Calculated properties

According to DFT-PBEsol, W_Si in TiSi2 (titanium disilicide) (Cmcm) (the 4c Si site whose nearest neighbor is Si at 2.38 Å) (remark: not checked against measurements) has a formation energy relative to that of W's most stable site (extreme Ti-rich limit, where a native defect costs no energy) of 0.00 eV, a formation energy relative to that of W's most stable site (extreme Si-rich limit, where a native defect costs no energy) of 3.53 eV and a formation energy relative to that of W's most stable site (chemical potentials midway between their two extremes) of 1.64 eV.

At the DFT (r2SCAN) level, W_Al in CuAl (C2/m) (the 4i Al site whose nearest neighbor is Cu at 2.43 Å, cell with β = 125°) (remark: not checked against measurements) shows a formation energy relative to that of W's most stable site (extreme Cu-rich limit, where a native defect costs no energy) of 0.84 eV, a formation energy relative to that of W's most stable site (extreme Al-rich limit, where a native defect costs no energy) of 1.75 eV and a formation energy relative to that of W's most stable site (chemical potentials midway between their two extremes) of 1.30 eV.